Calculated properties

| crystal | symmetry | case | method | remark | result |
|---|---|---|---|---|---|
| o-ZrO2 (Pca21) with 6.25 cation % La filled layer by layer into adjacent cation planes stacked along [001] and compensating vacancies at 1.56% of the O positions | - | mechanically free, Zr30La2O63 cell, monodomain, long axis as 1, polarization as 3, sign of P taken from the fluorite reference | GGA-PBEsol | not checked against measurements | elastic modulus C11 334 GPa; elastic modulus C22 342 GPa; elastic modulus C33 327 GPa; elastic modulus C23 108 GPa; elastic modulus C13 108 GPa; elastic modulus C12 137 GPa |
| Ta(CH2)(CH3) adsorbate on TaSi2(10-12), Si-terminated | - | - | rev-vdW-DF2 | - | shortest Ta-Si distance (adsorbate Ta, surface Si) 2.50 Å; shortest Ta_ads–Ta_surf distance 3.12 Å; shortest C-Si distance (adsorbate C, surface Si) 1.90 Å; shortest C-Ta distance (adsorbate C, surface Ta) 2.42 Å; r_max(Ta–C), adsorbate-internal bonds 2.31 Å; tantalum–hydrogen bond length in the adsorbate 2.24 Å |
| gas-phase reaction W(CO)5(NCMe) → W(CO)5 + MeCN | - | NCMe: acetonitrile | a collision-limit estimate on r²SCAN-D4//PBE0-D3(BJ) | not checked against measurements | upper bound on log10(k∞/s⁻¹) at 200 °C 1.6; upper bound on log10(k∞/s⁻¹) at 300 °C 4.5; upper bound on log10(k∞/s⁻¹) at 400 °C 6.6 |
| 4H-silicon carbide | P63mc | substitutional aluminum on the carbon site, at the 2b Wyckoff position with 4 Si nearest neighbours, average distance 1.88 Å | HSE06 hybrid DFT | this charge state isn't settled | minimum Al–Si interatomic distance in charge state +2 2.28 Å; Al off-site displacement, q = +2 0.01 Å; minimum Al–Si interatomic distance in charge state +1 2.20 Å; Al off-site displacement, q = +1 0.06 Å; minimum Al–Si interatomic distance in charge state -1 2.18 Å; Al off-site displacement, q = -1 0.01 Å |
| diffusion of the Al self-interstitial along the coincidence interface of CoAl(110) with Si-terminated 3C-SiC(111) | - | 8:11 heterointerface supercell, azimuthal angle 12.4°, misfit strain of 3.1% and -3.3% accommodated in SiC | GGA-PBEsol | the same calculation in r2SCAN missed its lab check; an idealized interface; metastable, as the host can rebuild around the defect; not relaxed in its magnetic state; the defect's lowest form includes an antisite, and might come apart; the interface was relaxed in a higher electronic state | segregation energy relative to the same defect in bulk CoAl (negative = favourable) -5.00 eV |
| adsorbate-free Si(001)-(2x1) | - | band of the Si-Si stretch of SiH bonded to two Cl and Si (mixed with the motion of the slab's own bonds; symmetric Si-Cl stretch of Cl bonded to Si; one mode per cell) at the reacting site after the step SiH2Cl2(g) → SiHCl2* + H* (at the two atoms of one dimer (bare Si and bare Si)), cell covering 2.4 square nanometres | rev-vdW-DF2 | the product may have lower forms | wave number (harmonic) 432 1/cm |
| gaseous ZnCl2(NHMe2) | - | name: dichloro(dimethylamine)zinc | r²SCAN-D4//ωB97X-D3(BJ) | not checked against measurements | vertical ionization potential 9.54 eV; adiabatic IP (cation fragments into a weakly bound complex) 8.68 eV; electron affinity (adiabatic) 0.53 eV; anion vertical electron detachment energy (VEDE) 1.86 eV |
| hydrogenated amorphous silicon carbonitride (SiCN:H) with 39% H (modelled as Si36N22C28H54) | - | one N2 molecule, at one cell's bottleneck, centred 2.04 Å from the nearest atom of the undisturbed glass, closest contact N to H 2.09 Å | rev-vdW-DF2 on r²SCAN+rVV10 geometries | not checked against measurements; the glass is a bond-switching model; the top is approximate, as no saddle converged | bottleneck energy of the easiest permeation path through the glass, relative to the permeant in vacuum 0.53 eV; percolation barrier for diffusion through the glass, measured from the deepest site 0.60 eV |
| cubic indium phosphide (InP) | F-43m | silicon on an indium site at an antiphase domain boundary lying on (110), after a lateral shift from the ideal structure, charge state +1 | PBEsol on r²SCAN geometries | not checked against measurements; the reference site may not be converged | segregation energy at the site closest to the fault plane (negative = bound) -0.076 eV |
| bare GaN(11-20) surface | - | reaction Sc (adatom) + Ga (top layer) → Sc (top layer) + Ga (adatom) (incorporation of an adatom), cell cross-section 1.14 nm² parallel to the surface | r²SCAN+rVV10 | includes a rearrangement of the surface | Bader charge of the Sc atom (as an adatom) 1.66 e; Bader charge of the Sc atom (in the top layer) 1.89 e |
| ferroelectric orthorhombic hafnium oxide | - | substitutional molybdenum on the hafnium site | r²SCAN with HSE06 band edges | less sure for a partly filled d or f shell; a charge may not be stable; the host's gap may be too narrow | (-/2-) charge transition level above the VBM 5.17 eV; (-/2-) charge transition level below the CBM 0.91 eV; (2-/3-) charge transition level above the VBM 5.27 eV; (2-/3-) charge transition level below the CBM 0.81 eV; (3-/4-) charge transition level above the VBM 5.43 eV; (3-/4-) charge transition level below the CBM 0.66 eV |
| La2Si2O7 glass | - | reaction La-O + H2O → La-OH + H-O of one molecule with one La-O bond, for cleavage of one typical La–O bond of length 2.64 Å, La center bound to 8 O, departing O bound to 1 Si and 3 La, angles at O of 94°, 98° and 113° to the bond | transition-state theory on r²SCAN+rVV10 | not checked against measurements; a learned potential made the glass; other bonds change too; may be several orders of magnitude too high; the search is unsure in glasses with a metal; the attacked bond doesn't fully break; a higher saddle may lie on the way; no tunnelling or back reaction | log10 of the reaction rate constant k in s⁻¹ at 25 °C, starting from the molecular precursor state beside the bond -8.3; decadic logarithm of the rate in s⁻¹, normalised per bond, with the dissolved molecules in equilibrium with 1 bar of gas at 25 °C -8.3 |